DFT results

With r2SCAN+rVV10//rev-vdW-DF2, we obtain for the reaction Ir(acac)2* → Ir(acac)* + acac* on Ir(111) (acac: acetylacetonate) (remark: this method puts whole depositions too far uphill) an energy of reaction with all species adsorbed separately of -0.15 eV.